| Formula | Symmetry | System | Theory | Result |
|---|---|---|---|---|
| IrCo2Ni2Al5 | P4mm | (110) surface, 6.1 Å film | r²SCAN+rVV10 | density of states within about 0.2 eV of the Fermi level 0.439 states/eV per atom; spin polarisation near the Fermi level -1.68 %; largest spin moment on one atom 1.048 μB |
| Hf2PSe2 | R-3m | sheet, 1 layer | HSE06+D3(BJ) | density of states within about 0.2 eV of the Fermi level 0.243 states/eV per atom |
| tetragonal ruthenium iridium silicide (Ru2IrSi3) | P4/mmm | (101) face, film 11.2 angstroms in thickness | r²SCAN+SOC | density of states within about 0.2 eV of the Fermi level 0.260 states/eV per atom |
| Pt-Pd-Zn compound Pt2Pd3Zn2 | - | slab model of the (100) surface, thickness ≈ 13 Å, indices referred to the ordered cell, Cu substituted for the outermost Pd | DFT-HSE06 | density of states within about 0.2 eV of the Fermi level 0.288 states/eV per atom |
| rhombohedral Ta-W-Mo compound TaW2Mo2 | R-3m | (0001) face, film 13.7 angstroms in thickness | r²SCAN+SOC | density of states within about 0.2 eV of the Fermi level 0.671 states/eV per atom |
| tetragonal lithium uranium nitride (LiUN2) | I41/amd | - | DFT (LDA) | density of states within about 0.2 eV of the Fermi level 0.888 states/eV per atom; spin polarisation near the Fermi level 89.04 %; largest spin moment on one atom 0.785 μB |
| monoclinic zirconium titanium tin telluride (Zr2TiSnTe8) | P2/m | 2D form, number of layers: 2 | DFT (LDA) | density of states within about 0.2 eV of the Fermi level 0.331 states/eV per atom |
| HfPtPd2 | I4/mmm | (100) surface, 9.9 Å film | BEEF-vdW | density of states within about 0.2 eV of the Fermi level 0.381 states/eV per atom |
| orthorhombic La-Y-Co compound LaYCo2 | Amm2 | (010) face, film 6.0 angstroms in thickness | DFT-r2SCAN | density of states within about 0.2 eV of the Fermi level 1.049 states/eV per atom |
| Ti6C3N2 | C2/m | (110) surface, 4.3 Å film | SG4 | density of states within about 0.2 eV of the Fermi level 0.636 states/eV per atom |
| tetragonal Mg-La-In compound Mg2La3In | P4/mmm | (110) face, film 8.3 angstroms in thickness | HISS | density of states within about 0.2 eV of the Fermi level 0.913 states/eV per atom |
| Ti2V3Si4 | P21/c | (100) surface, 12.1 Å film | DFT-r2SCAN | density of states within about 0.2 eV of the Fermi level 0.499 states/eV per atom |